Calculated properties

AgLiCdSiS4 (space group I-4, #82) | hybrid DFT (HSE06) | calculated smallest direct gap: 3.154 eV | hole mass (harmonic mean over directions): 1.086 m_e
C48H26N20 (space group P-1, #2), at 1.5 GPa | r2SCAN+D3(BJ) (remark: doubtful: the gap is so narrow that the bands may be crossed or inverted) | calculated smallest direct gap: 0.153 eV